| Crystal | Symmetry | Case | Functional | Remark | Result |
|---|---|---|---|---|---|
| single ruthenium adatom on Mo(110) whose surface layer is a quarter Ag | - | - | RPBE | the same calculation in r2SCAN+rVV10 missed its lab check on metal adatoms; the adatom is metastable, as it's lower once it enters or rearranges the surface; the added element's arrangement is assumed | adsorption energy relative to the free atom (negative = bound) -5.706 eV |
| CH2NH adsorbed on Si-terminated ZrSi2(021) (axes c < a < b) | - | - | rev-vdW-DF2 | - | ΔZPVE on adsorption 0.08 eV; net QTAIM charge on the adsorbate -1.28 e; ΔWF on adsorption, 0.92 nm² per adsorbate -0.61 eV; maximum harmonic vibrational wavenumber of the adsorbate 3351 cm-1 |
| elementary step CH2NH* → CHNH* + H* at the Si/Ti-terminated (0001) surface of Ti5Si3 | - | - | RPBE//rev-vdW-DF2 | its magnetic state may differ from rev-vdW-DF2's; the program warned about an electronic state | activation energy (E_a) relative to the adsorbed reactant state 0.52 eV |
| chlorine-covered silicon (001) 2×1 surface | - | reaction GeH2(g) + Cl* → GeH2Cl* (insertion in a surface bond) at a surface Si atom, 2.36 nm² supercell | transition-state theory on r2SCAN+rVV10 | not checked against measurements | lg(k/s⁻¹), adsorbed state → TS, at 800 °C 12.1; lg(k/s⁻¹), adsorbed state → TS, at 1000 °C 12.1 |
| amorphous GeO2 | - | reaction Ge-O + H2 → Ge-H + H-O of one molecule with one Ge-O bond, mean over 3 typical bonds | PBE0-D3(BJ) on r2SCAN+rVV10 geometries | barely checked against measurements; a learned potential made the glass; probably about 0.2 eV too low, to judge by coupled cluster on molecules; reducing the cations instead may be far more favourable | transition-state energy relative to the gas-phase molecule and pristine glass 2.09 eV; transition-state energy above the molecule's lowest state beside the bond 2.19 eV |
| gas-phase reaction Al(CH2CHCH2)(CH3)2 → Al(CH3) + CH3CH2CHCH2 | - | - | optB88-vdW//PBE0-D3(BJ) | not checked against measurements | heat of reaction, ΔH, at 298 K 157.1 kJ mol⁻¹ |
| Cl/Al(100) with 18.9 Cl atoms nm⁻² adsorbed on the originally clean surface | - | removal of one surface atom as AlCl(g), 1.27 nm² supercell | r2SCAN+rVV10 | not checked against measurements; a rebuilt layer, which a real surface needn't reach; an upper bound | minimum removal energy over the sites sampled, any ligands coming from the surface 1.13 eV |
| ZnO:Y (P63mc, [Y] = 1.2×10²¹ cm⁻³, 2.78% of Zn sites) | - | periodic charge-neutral doping, pristine r2SCAN lattice constants, SOC not included | LAK on r2SCAN geometries | not checked against measurements | zone-folding-corrected Fermi velocity ratio v_F(doped)/v_F(undoped band) 1; unfolded-band spectral weight at k_F 97 %; Y-projected weight of the band at E_F 1.5 %; Fermi-surface band character from the original atom on the dopant site, before substitution 1.2 % |
| NH3(ads) → NH2(ads) + H(ads) on the Ni(111) surface | - | - | harmonic transition-state theory on RPBE//rev-vdW-DF2 | - | log10 of the forward rate constant in s⁻¹ at 200 °C -1.5; log10 of the forward rate constant in s⁻¹ at 300 °C 0.9; log10 of the forward rate constant in s⁻¹ at 400 °C 2.6; base-10 logarithm of the per-site reverse rate constant in s⁻¹ at 300 °C and unit coverages 2.8; reactive sticking coefficient at 300 °C (log10) -10.9 |
| polar orthorhombic (space group No. 29) Hf0.5Zr0.5O2 co-substituted with Ga (6.25% of cation sites) and Sc (6.25% of cation sites) plus compensating O-site vacancies (3.12% of O sites) | - | fully relaxed, one Hf14Zr14Ga2Sc2O62 SQS, uniform switching through the tetragonal P4_2/nmc structure | DFT (PBEsol) | the same calculation in r2SCAN+rVV10 missed its lab check; a more distorted form of the stress-free polar phase is lower; includes an atom's hop to another site; real films switch at far lower fields | intrinsic coercive field for forward switching, from the steepest slope of the energy path 13.7 MV/cm; homogeneous-switching coercive field from the path's steepest slope, backward 10.7 MV/cm |
| an isolated pair of neutral Ge and Pb atoms | - | lowest electronic state found, head-on collision, by centre-of-mass energy | scalar-relativistic PBE0 | not checked against measurements; lacks spin-orbit coupling, which matters here | minimum interatomic separation R_min in a collision at 1 eV 1.964 angstrom; minimum interatomic separation R_min in a collision at 3 eV 1.856 angstrom; minimum interatomic separation R_min in a collision at 10 eV 1.659 angstrom; minimum interatomic separation R_min in a collision at 30 eV 1.432 angstrom; minimum interatomic separation R_min in a collision at 100 eV 1.167 angstrom |
| cubic BAs | F-43m | F on As's site, charge -1, 1 unpaired electron, F relaxed off the site | r2SCAN meta-GGA | - | on-site IFC of F (softest axis) 3.2 eV/Å²; middle eigenvalue of the on-site force-constant matrix of F 3.3 eV/Å²; maximum principal value of the onsite force-constant tensor Φ_ii of the fluorine atom 30.1 eV/Å² |
| regular C-C bond with added F near the interface of SiO2 on the polar faces of 4H-SiC (model 4) | - | 1.1 Å deep in 4H-SiC, interface 1, Si-face (0001) 4H-SiC/SiO2 | r2SCAN meta-GGA | one site in one model; a metastable level in HSE06; the passivant doesn't stay bonded at the defect; the defect moves or rebonds away from this site; the same calculation in HSE06 missed its lab check | E_t − E_v (+1/0), 4H-SiC 1.06 eV; E_t − E_v (0/-1), 4H-SiC 0.46 eV |
| aqueous cleavage of the Si-N bond of Si(OH)-NH at a corner of the cage Si4(NH)6, whose other corners bear H (a cluster model of silicon nitride) by water | - | direct reaction in pure water with 3 more waters included explicitly, no intermediate adduct | LC-ωPBE-D3(BJ)/SMD//B3LYP-D4 | this method missed its lab check; the change with temperature is unreliable; ωB97M-V's Si-N barriers are far below those from measured etch rates | log10(k_Eyring/s⁻¹) per bond at 80 °C in pure water 3.3; log10(k_Eyring/s⁻¹) per bond at 160 °C in pure water 3.4 |
| amorphous-phase AlF3 | - | reaction Al(HCOO)2* + F* → Al vacancy + AlF(HCOO)2(g) at a top Al atom (originally bonded to 5 F), 1.39 nm² supercell | HSE06-D3(BJ)//r2SCAN+rVV10 | not checked against measurements; a state may be metastable; one site of one small amorphous model | energy cost of releasing the etch product from the surface into the gas phase 3.83 eV |
| Si guest atoms at the symmetric (11-24)[1-100] tilt boundary of hcp Ru | - | interstitial solute, 1.55×10¹⁴ atoms/cm² | r2SCAN + Landauer transport | this method missed its lab check on pure metals' clean boundaries; may not be converged | segregation-induced change in GB specific resistance -0.062 fΩ m²; area-normalized resistance 0.681 fΩ m²; R̄ 54.6 %; Landauer conductance per unit area 0.8011 ×10¹⁵ S/m² |
| the aqueous reaction Si(CH3)(NH2)2(NHSiH3) + H2O → Si(OH)(CH3)(NH2)2 + SiH3(NH2) | - | undissociated molecules at 1 mol/L in pure water, no explicit solvent | r2SCAN-D4/SMD//B3LYP-D4 | checked against only a few measurements | ΔG_rxn at 25 °C -43.2 kJ mol⁻¹ |
| gas-phase reaction RuO4 + Si(OH)(NH2)3 → RuO3(OSi(NH2)3)(OH) | - | second reactant: a molecular model of a silanol on nitride; surface modeled: silicon nitride | ωB97X-D3(BJ) | - | first reactant's Hirshfeld charge on ruthenium 1.07 e; length of the hydrogen–oxygen bond that reacts in the second reactant 0.96 angstrom; H–O Mayer bond order in the second reactant (reacting bond) 0.94 |
| a-In–Ga–Zn–O with cation ratio In:Ga:Zn = 5:1:6 | - | In atom (neighbours O at 2.07, 2.15, 2.17, 2.20, 2.28 and 2.30 Å; nearest metal Zn at 2.90 Å; 3.91 Å from the defect) at interstitial H (charge 0; as H on metal; nearest metals Zn at 1.6 Å, Zn at 1.8 Å, Zn at 2.4 Å, Zn at 3.2 Å and Zn at 3.3 Å) | HSE06 on r2SCAN geometries | a learned potential made the glass; the structure isn't a minimum in HSE06; this form is never the stable one in HSE06 | s-orbital spin population in the atom's PAW sphere -0.002 electrons; p-electron spin moment of the atom within its PAW sphere -0.001 electrons; local d spin magnetization in the PAW sphere 0.001 electrons |
| HNMe2 adsorbed on aminated monoclinic HfO2(001), with 3.8 bridging NH2 and 3.8 bridging OH per nm² | - | coverage 0.95 × 10¹⁴ cm⁻², molecular state | ωB97M-V//r2SCAN+rVV10 | not checked against measurements; the surface is metastable, as it has a lower form | adsorption energy, negative when adsorption is favourable -0.93 eV |
| tetragonal (P42/nmc) ZrO2 with Ti on 6.25% of the cation sites | - | clamped to the polar phase's (111) plane at +3% biaxial strain, in its own lowest orientation, one quasi-random Zr30Ti2O64 cell | DFT (PBEsol) | the same calculation in r2SCAN+rVV10 missed its lab check; the tetragonal cell is distorted, and is tetragonal only on average | orientationally averaged static dielectric constant, clamped cell 47.3; static κ normal to the film at fixed strain, fourfold axis about 55° off the film normal 30.6; lowest principal static dielectric constant at constant strain 20.0; ε_2^S (static, ε_1^S ≤ ε_2^S ≤ ε_3^S, principal values) 36.8; largest principal static ε_r at constant strain 85.1 |
| Σ5 (310)[001] symmetric tilt GB in CsCl-type RuAl with Co on Ru sites | - | solute coverage 3.55 atoms/nm² | LDA + Landauer transport | the same calculation in r2SCAN missed its lab check on pure metals' clean boundaries; what a magnetic solute adds depends strongly on the functional; may not be converged | segregation-induced change in GB specific resistance -0.19 fΩ m²; area-normalized resistance 2.03 fΩ m²; R̄ 72.8 %; Landauer conductance per unit area 0.3580 ×10¹⁵ S/m² |
| gaseous ZrCp(OH)2 | - | name: (cyclopentadienyl)dihydroxozirconium | binary-encounter-Bethe (BEB) theory on Hartree-Fock orbitals with an ωB97M-V threshold | not checked against measurements; Hartree-Fock's electronic state may differ from DFT's | total EI cross section (8 eV) 0.466 Å²; total EI cross section (10 eV) 1.12 Å²; total EI cross section (12 eV) 2.11 Å²; total EI cross section (15 eV) 3.84 Å²; total EI cross section (20 eV) 7.54 Å²; total EI cross section (30 eV) 13.0 Å² |
| amorphous In-Zn oxide (In:Zn = 1:3) | - | H atom (neighbours Zn at 1.61 Å (which has 3 O), Zn at 1.65 Å (3 O); nearest O at 2.27 and 2.34 Å) at interstitial H (charge -1; as H on metal; nearest metals Zn at 1.6 Å, Zn at 1.7 Å, In at 2.7 Å, Zn at 2.7 Å and In at 2.8 Å) | HSE06 on r2SCAN geometries | such values missed their lab check, which had only other elements; a learned potential made the glass; usually not the lowest form at this charge | ²H quadrupole coupling constant C_Q 0.058 MHz; asymmetry parameter of the nuclear quadrupole interaction 0.78 |